| formula | space group | system | theory | result |
|---|---|---|---|---|
| GeSi$_{2}$N$_{4}$ | R3m, No. 160 | substitutional oxygen on the nitrogen site (ON) (site 4 of 4), 1 in 16 | GGA-PBE | lattice constant a 5.617 Å; c-axis length 14.09 Å; average bond length at the dopant site (4 nearest neighbors) 1.969 Å; ΔV$_{atom}$/V$_{atom}$ 1.659 % |
| SrGaSiH(11$\bar{2}$0) | P3m1, No. 156 | 4.2 Å film | r2SCAN meta-GGA | film thickness t from the outermost nuclear positions 4.336 Å |
| BiKF6 | Ia-3 | - | DFT-LDA | formation energy per atom -2.2 eV/atom |
| SnHfGe2 | R3m | Al substituting for Hf, 1 in 7 | GGA-PBE | N(E) within ~0.4 eV of E$_{F}$ 0.334 states/eV per atom |